Computed values

With r2SCAN ΔSCF, we obtain for an O atom (neighbours Ga at 1.83 Å (which has 4 O), Zn at 2.02 Å (5 O), In at 2.06 Å (5 O)) in non-crystalline InGaZnO$_{4}$ (undefected host, quenched structure no. 5) (remark: not checked against measurements; a learned potential made the glass) a ΔBE(O 1s) relative to the O mean in the defect-free film of -0.46 eV.